First-principles data

harmonic transition-state theory on optB88-vdW//rev-vdW-DF2 gives the loss of one F atom from adsorbed AlF2I to the Al/Ni-terminated NiAl(110) surface, leaving AlFI* and F* (remark: the same calculation in rev-vdW-DF2 missed its lab check on barriers) a common logarithm of the rate constant of the back reaction in s⁻¹ per site, at 300 °C and unit coverages of 12.5 and a base-10 logarithm of the reactive sticking coefficient at 300 °C of 0.0.